Calculated properties

- V at the Σ19 (116)[1-10] symmetric tilt grain boundary in bcc Mo, one solute atom per 0.61 nm²: r2SCAN (remark: not checked against measurements) energy change on moving the solute from a substitutional site in bulk Mo to its most stable site on either fracture surface -0.07 eV